First-principles data

| crystal | case | method | remark | activation barrier from the separately adsorbed reactants [eV] |
|---|---|---|---|---|
| reaction Ru(CH2CHCH2)2(cod)* + O* → Ru(CH2CHCH2)(CH2CHCH)(cod)* + OH* on Ru(0001) precovered with 7.5 O per nm² | 1.59 nm² cell, cod: 1,5-cyclooctadiene | r2SCAN+rVV10//rev-vdW-DF2 | the same calculation in rev-vdW-DF2 missed its lab check on clean surfaces' barriers | 1.55 |
| reaction SiH4* + I* → SiH3* + HI* on Mo/Si-terminated tetragonal MoSi2(110) | - | RPBE//rev-vdW-DF2 | - | 1.52 |
| reaction of adsorbed NH2 with adsorbed O to form adsorbed NH and OH on the Si-terminated (210) surface of HfSi (lattice constants b < c < a) | - | r2SCAN+rVV10//rev-vdW-DF2 | the same calculation in rev-vdW-DF2 missed its lab check | 1.34 |
| Me-amd* + CH3CH2OH* → HMe-amd* + CH3CH2O* on the Co(0001) surface | HMe-amd: N,N'-dimethylacetamidine, Me-amd: N,N'-dimethylacetamidinate | r2SCAN+rVV10//rev-vdW-DF2 | the same calculation in rev-vdW-DF2 missed its lab check | 0.15 |
| surface reaction Al(CH3)3F* + ZrF3* → Al(CH3)2F* + Zr(CH3)F3* on an Al-terminated (110) slab of D0_23 ZrAl3 | - | rev-vdW-DF2 | this method missed its lab check; the saddle is only one stage's, and another may be higher; DFT didn't follow the whole path | 0.39 |
| the reaction Ir(EtCp)(CO)2* + O* → Ir(CO)2* + cyclo[C(CH2CH3)(O)CHCHCHCH]* on Ir(111) precovered with 7.4 O per nm² | 1.61 nm² cell | rev-vdW-DF2 | this method missed its lab check on clean surfaces' barriers; the barrier may be too low, as DFT didn't follow the whole path; DFT didn't follow the whole path | 1.62 |
| surface reaction MoF5_ads + Si_ads → MoF4_ads + SiF_ads on Si-terminated Mo5Si3(110) | - | optB88-vdW//rev-vdW-DF2 | the same calculation in rev-vdW-DF2 missed its lab check; a much lower path may exist | 1.20 |
| reaction Pt(MeCp)(CH3)3* + H* → Pt(MeCp)(CH3)2* + CH4* on Pt(111) | - | rev-vdW-DF2 | this method missed its lab check | 1.22 |
| reaction ScCp2Cl* + SiCl3* → ScCp2* + SiCl4* on Sc/Si-terminated ScSi(010) (axes c < a < b) | - | r2SCAN+rVV10//rev-vdW-DF2 | the same calculation in rev-vdW-DF2 missed its lab check; the path's real top is probably higher; only an estimate, as no saddle converged; a reactant or product has no intact minimum | 1.73 |
| the reaction Hf(N(CH3)2)3(Cp)* + H* → Hf(N(CH3)2)3* + CpH* on Hf/N-terminated HfN(100) | - | r2SCAN+rVV10//rev-vdW-DF2 | the same calculation in rev-vdW-DF2 missed its lab check; the path may rise further; only an estimate, as no saddle converged | 2.76 |
| reaction Rh(C2H4)2(Cp)* + O* → Rh(cyclo[CCHCHCHCH])(C2H4)2* + OH* on Rh(211) precovered with 7.9 O per nm² | simulation cell of 1.78 nm² in the surface plane | rev-vdW-DF2 | this method missed its lab check on clean surfaces' barriers; the layer rearranges into a higher form than its reference, and a lower one may exist; an adsorbate's ring lies on the surface, and has nearly left its metal; an adsorbed state may be short-lived | 1.24 |
| surface step Al(CH3)2Cl* + CuCl* → Al(CH3)2Cl2* + Cu* on the Al/Cu-terminated (101) surface of θ-CuAl2 | - | optB88-vdW//rev-vdW-DF2 | the same calculation in rev-vdW-DF2 missed its lab check; the surface itself rearranges; the path's real top is probably higher; only an estimate, as no saddle converged | 0.40 |